Simulation summary

the GaN (0001) face bearing H2O on one in four first-layer Ga atoms and OH on all the others, once Cl has displaced 1.0 OH/nm² (1.05 nm² cell) was studied in r2SCAN+rVV10 (remark: from a provisional projection; the polar slab has an unscreened field; the starting surface has a lower form), where its bond-averaged Cl-Ga ICOHP for added Cl atoms with Ga coordination number 1 equals -6.36 eV and its mean chlorine–gallium bond order (ICOBI) for added chlorine bound to 1 Ga equals 0.78.